Computed values

rVV10 predicts that a 2D form of Ta2WMo2S10 (tantalum tungsten molybdenum sulfide) [Cm, #8] (2 ML) has a work function φ of 5.98 eV.

r²SCAN gives a Pd substitutional on In (Pd_In) in corundum-type indium sulphide (x_Pd = 6.25%) a calculated widest DOS gap near the Fermi level E_F of 0.880 eV and a calculated HOMO-LUMO gap of 0.000 eV. In the lab, undoped In2S3 (β, I41/amd) shows a band gap of 2.0 eV.

PBEsol+D3(BJ) predicts that Rb6Te5Se [P31m] (remark: doubtful: it includes the strain energy of another functional's geometry) has a formation enthalpy of -0.78 eV/atom.

r²SCAN predicts that a neutral Nb-on-Al antisite in Nb2Cr3Al [R-3m] (24-atom cell) has a N(E) within ~0.4 eV of E_F of 0.644 states/eV per atom.

r2SCAN+D3(BJ) predicts that Bi substituting for S (site 4 of 4) in WVS2Se2 [P1] (1 in 8) has a cell parameter a of 3.227 Å, a lattice parameter b of 5.602 Å, a lattice constant c of 13.20 Å, an average distance from the dopant site to its 3 nearest neighbors of 2.905 Å and a volume change per atom of 3.141 %.

PBEsol predicts that neutral antisite Pt on the Y sublattice (Pt_Y) in Mg-Y-Pt compound MgYPt6 [P4/mmm, #123] (32 atoms/cell) has a N(E) within ~0.4 eV of E_F of 0.807 states/eV per atom.

LDA gives a (001) slab of Pd-Ni compound Pd2Ni (approximately 12 Å thick, {110} in cubic notation, with platinum replacing the outermost palladium) a total magnetic moment per atom of 0.50 μB per atom.

BLYP gives the (010) face of calcium thiosilicate (Ca2SiS4) [Fddd, #70] (thickness t = 11.9 Å) (remark: doubtful: it includes the strain energy of another functional's geometry) an E_surf of 0.53 J/m².

MS-B86bl gives the Mg-Hf-Cu compound MgHfCu4 [F-43m, #216] a N(E) within ~0.4 eV of E_F of 0.400 states/eV per atom.

TPSS predicts that HfZrTi2S4Se4 [C2/m, #12] (remark: doubtful: it includes the strain energy of another functional's geometry) has a mixing enthalpy with respect to P2/m ZrTiS2Se2 and P2/m HfTiS2Se2 of 0.210 meV atom⁻¹.

PBEsol gives a neutral Rh monovacancy (V_Rh) (5-fold site) in Rh4NiSi2 (rhodium nickel silicide) [R-3m, #166] (28 atoms/cell) a N(E) within ~0.4 eV of E_F of 0.804 states/eV per atom.

r2SCAN+D3(BJ)-ATM gives the (010) surface of CuIn2Se3Cl [Cm] (6.1 Å film) an electron affinity (EA) of 4.44 eV.

HSE12s gives a Zn substitutional on Pt (Zn_Pt) (site 2 of 2) in Fe3C-type Pt3Si (1 out of 24) a N(E) within ~0.4 eV of E_F of 0.242 states/eV per atom.

PET-MAD-S 1.6 (machine-learned potential) gives Ge2CSn3Si2 [Cm, #8] a Hill shear modulus of 44.26 GPa, a polycrystalline Young's modulus (Hill) of 111.3 GPa, a maximum phonon frequency at Γ (simulation cell) of 667.4 cm^-1, a mixing enthalpy with respect to Cm Ge3Sn3Si2 and Cm C3Sn3Si2 of 47.24 meV atom⁻¹, an isotropic Poisson ratio (VRH) of 0.257 and a Vickers hardness predicted by an empirical model of 6.683 GPa.

HSE06 gives the (110) face of CsCl2 (cesium chloride) [I4/mmm, #139] (thickness t = 10.0 Å) a calculated electronic band gap of 4.02 eV.

r²SCAN predicts that the (100) face of Fr2AsOF5 [I4mm, #107] (thickness t = 9.5 Å) (remark: doubtful: the cell isn't fully relaxed) has an E_vac − E_VBM of 6.11 eV.

SevenNet-0 (machine-learned potential) predicts that the (010) face of double perovskite Ca2CoTeO6 (thickness t = 8.4 Å) has an E_surf of 1.01 J/m².

r²SCAN predicts that the (11-20) face of Ti6GaN (titanium gallium nitride) [R-3, #148] (thickness t = 3.8 Å) has a N(E) within ~0.2 eV of E_F of 1.216 states/eV per atom.

MS1 predicts that Ca2ScBiO6 (calcium scandium bismuth oxide) [P2_1/c, #14] (remark: doubtful: it includes the strain energy of another functional's geometry) has a formation enthalpy of -2.55 eV/atom.

MACE-MPA-0 (machine-learned potential) gives a neutral Al vacancy (site 1 of 2) in Ti5AgAl4 [P4/mmm] (40-atom cell, from the pure elements) a ΔE_f of 2.77 eV.

HSE06 gives the (100) face of ZnIn2SnSb4 (zinc indium tin antimonide) [I-42m, #121] (thickness t = 16.0 Å) a calculated lowest direct band-gap energy E_dir of 0.824 eV.

r²SCAN predicts that a S substitutional on P (S_P) (site 1 of 2) in LaYIr2P2O2 [P4mm, #99] (1 out of 8) has a N(E) within ~0.4 eV of E_F of 0.201 states/eV per atom.

PBEsol predicts that the (100) face of lead ferrotantalate (Pb2FeTaO6) [I4/m, #87] (thickness t = 11.2 Å) (remark: not the ground state) has a maximum local spin moment of 3.757 Bohr magnetons.

SOGGA gives a S substitutional on Se (S_Se) in calcium selenate (CaSeO4) [Cmce, #64] (1 out of 4) a calculated widest DOS gap near the Fermi level E_F of 3.534 eV and a calculated HOMO-LUMO gap of 3.534 eV.